First-principles data

formula & symmetry & case & method & remark & work function [eV] \\
\hline
Sb$_2$S$_2$Te & R3m, rhombohedral & two-dimensional (2D) nanosheet, 3 layers & PBEsol+D3(BJ) & doubtful & 3.96 \\
MgIr$_2$Zn$_6$ & R-3m, rhombohedral & (11-20) surface, 14.6 Å film & r2SCAN+SOC & - & 4.01 \\
Ta$_2$W$_3$S$_{10}$ & Cm, monoclinic & two-dimensional (2D) nanosheet, 1 layer & HSE06+D3(BJ) & - & 5.95 \\
HfNbPd & - & (100) film, about 8 Å thick (on the ordered crystal's own axes) & DFT (r2SCAN) & - & 3.63 \\
InAl$_4$PSb$_4$ & I-4, tetragonal & (100) surface, 4.8 Å film & HSEsol & doubtful & 5.03 \\
ordered W$_{0.75}$Mo$_{0.25}$C & P-6m2, hexagonal & (11-20) surface, 5.8 Å film & rev-vdW-DF2 & - & 4.80 \\
MoCr$_8$ & I4/mmm, tetragonal & (101) surface, 10.8 Å film & DFT (r2SCAN) & - & 4.05 \\
SrLaSi$_3$ & Cmcm, orthorhombic & (100) surface, 9.0 Å film & DFT (r2SCAN) & - & 3.51 \\
SrMnSi & - & (100) film, about 10 Å thick (on the ordered crystal's own axes), with Ba for the outermost Sr & DFT-PBEsol & - & 2.65 \\
Mn2Fe4Ni & R-3m & (11-20) surface, 3.6 Å film & DFT-PBEsol & doubtful & 4.26 \\
ordered Ge$_{0.5}$Si$_{2.5}$C & P3m1, trigonal & (11-20) surface, 5.0 Å film & DFT-PBEsol & - & 5.13 \\
ZrTaRu & I4mm, tetragonal & (100) surface, 11.1 Å film & DFT (r2SCAN) & - & 3.86 \\
Ag$_3$CuIn & Pnma, orthorhombic & (100) surface, 3.5 Å film & DFT (r2SCAN) & - & 4.17 \\
rhodium monoarsenide (RhAs) & - & (100) surface slab, about 11 Å thick, with Sb for the outermost As & DFT (r2SCAN) & - & 4.67 \\
PtNi3 & R-3m & (10-10) surface, 5.3 Å film & DFT (r2SCAN) & - & 4.75 \\
Sc5Ru4In & P4/mmm & (101) surface, 9.4 Å film & N12 & - & 3.35 \\